Simulation summary

Compound; Space group; Case; Theory; Remark; Ionization energy [eV]; measured
Al4PAs2Sb; Cm; (010)-oriented surface, d_slab = 8.1 Å; DFT-LDA; -; 5.5; -
InGaSTe; Pmn2_1; (100)-oriented surface, d_slab = 4.1 Å; HSE06@PBE; -; 5.7; -
cooperite (platinous sulfide); -; (101)-oriented surface, d_slab = 9.0 Å; DFT (PBEsol); -; 5.4; -
2H-carborundum; P6_3mc; (10-10)-oriented surface, H-terminated 5.4 Å slab; RPBE; -; 5.0; -
thallium indium sulfide-III; P6_3/mmc; (11-20)-oriented surface, d_slab = 3.8 Å; DFT-LDA; -; 5.9; -
Ga2Se3; -; (010) film, about 12 Å thick, with S for the outermost Se; DFT (PBEsol); -; 5.5; -
monoclinic zirconium(IV) oxide; P2_1/c; (010)-oriented surface, d_slab = 7.9 Å; DFT (PBE); -; 3.7; -
Ga3P2As; I-4m2; (100)-oriented surface, d_slab = 3.9 Å; HSE06@PBE; -; 5.7; -
Sb4Se3Te3; Pm; sheet, 2 layers; PBE+D3(BJ); doubtful; 4.5; -
cadmium monosulfide; -; film, in (110) orientation,, thickness: approx. 15 Å; HSE06@PBE; -; 6.6; -
KLaPdO3; C2/m; (100) surface, 6.5 Å film; DFT (PBE); -; 2.9; -
t-hafnium(IV) oxide; -; (100)-oriented surface, d_slab = 12.6 Å; DFT (PBEsol); -; 5.5; -
ScGaN2; Fd-3m; (001) surface, 4.4 Å film; DFT (PBEsol); -; 4.2; -
CaAl2PbSi; P3m1; (11-20)-oriented surface, d_slab = 6.5 Å; DFT-LDA; -; 4.1; -
PbCdTe2; R3m; two-dimensional (2D) nanosheet, 2-layer; r2SCAN meta-GGA; doubtful; 5.2; -
AlBP2; P3m1; (11-20)-oriented surface, d_slab = 3.5 Å; DFT (PBEsol); -; 5.6; -
NaCl-type barium monosulfide; -; (001)-oriented surface, d_slab = 9.6 Å; HSE06@PBE; -; 4.9; BaS (cubic, Fm-3m): ionisation energy 4.9 eV (298 K, photoelectric threshold)
akimotoite (MgSiO3); R-3; (10-11) surface, 3.9 Å film; DFT (PBE); -; 5.2; -
PtSSe; P-3m1; two-dimensional (2D) nanosheet, 4-layer; revPBE; -; 4.4; -
zinc-blende copper monoiodide; -; (110)-oriented surface, d_slab = 8.4 Å; DFT (PBEsol); -; 4.7; CuI (F-43m): ionisation energy 6 eV (photoemission threshold)
KAlTe2; I4/mcm; (101)-oriented surface, d_slab = 10.7 Å; DFT-LDA; -; 4.9; -
CuPt-ordered InAlP2; R3m; (11-20)-oriented surface, d_slab = 6.1 Å; optB88-vdW; -; 5.6; -
beta-indium(II) selenide; -; two-dimensional (2D) nanosheet, 3-layer; HSE06+D3(BJ)-ATM; -; 6.0; -
CdHgSSe; P3m1; (11-20) surface, 6.4 Å film; DFT (PBEsol); -; 5.8; -